r²SCAN gives ZnC4O4·2H2O [C2/c, #15] a calculated VBM–CBM gap of 4.21 eV.
HSE06 gives Li2FeTiO4 [Cc, #9] a calculated VBM–CBM gap of 1.48 eV.
HSE06 gives GdCu3(OH)6Cl3 [P-3m1, #164] a calculated VBM–CBM gap of 3.97 eV.
HSE06 predicts that klebelsbergite (Sb4O4(SO4)(OH)2) has a calculated VBM–CBM gap of 4.65 eV.
r²SCAN predicts that YHfP2 [R-3m] has a calculated VBM–CBM gap of 0.00 eV.
GW (G0W0@r2SCAN) predicts that K3Ni2F7 [I4/mmm] has a calculated VBM–CBM gap of 7.15 eV.
HSE06 gives Cs2Ca2NpO6 [C2/m] a calculated VBM–CBM gap of 4.25 eV.
r2SCAN+rVV10 predicts that C2H4Cl2 [Pnma, #62] has a calculated VBM–CBM gap of 5.67 eV.
r2SCAN+rVV10 gives La6GeS4 [Cmcm] a calculated VBM–CBM gap of 0.00 eV.
r²SCAN predicts that Y5Zn2Sb [I4/mcm, #140] has a calculated VBM–CBM gap of 0.00 eV.
HSE06 predicts that C6H16N6O6 [P2_1/c, #14] has a calculated VBM–CBM gap of 4.22 eV.
HSE06 gives C14H22Cu3O16S2 [P-1, #2] a calculated VBM–CBM gap of 3.75 eV.
HSE06 predicts that K3CoF6 (potassium hexafluorocobaltate(III)) [C2/m, #12] has a calculated VBM–CBM gap of 4.18 eV.
r²SCAN gives Mg2Ag3Sn [P2/m, #10] a calculated VBM–CBM gap of 0.00 eV.
HSE06 gives olivine MgNiSiO4 a calculated VBM–CBM gap of 5.57 eV.
HSE06 gives Cs3MnCl7 [P4/mbm] a calculated VBM–CBM gap of 1.85 eV.
HSE06 predicts that double perovskite LiPr2OsO6 (remark: 4f levels left out) has a calculated VBM–CBM gap of 2.41 eV.
r2SCAN+U gives Ni2Mn3Nb(PO4)6 [P1, #1] a calculated VBM–CBM gap of 1.08 eV.
HSE06 gives Cs5Rb3Cl8 [R-3m] a calculated VBM–CBM gap of 6.20 eV.
HSE06 predicts that Ag2ZrBr6 [R-3] has a calculated VBM–CBM gap of 2.94 eV.
HSE06 gives RbTlCdSe2 [C2/m, #12] a calculated VBM–CBM gap of 1.95 eV.
r2SCAN+rVV10 gives La5NSe4 [I4/mmm, #139] a calculated VBM–CBM gap of 0.00 eV.
HSE06 predicts that Li4SnSe4 [Pnma, #62] has a calculated VBM–CBM gap of 2.62 eV.
r2SCAN+rVV10 predicts that Na6AtBr5 [C2/m] has a calculated VBM–CBM gap of 4.15 eV.